DFT results

Task: estimate the HSE06 ΔSCF on r²SCAN geometries result for Lu on Hf's site next to interstitial Cu in monoclinic HfO2 (P21/c) (charge -2, atom: Lu with 7 O at 2.20 to 2.33 Å and 1 Cu at 2.60 Å, part of the defect) (remark: such values missed their lab check, which had only other elements).
Answer: core-level Lu 4d binding-energy shift (relative to Lu on Hf's site at charge -1) -0.08 eV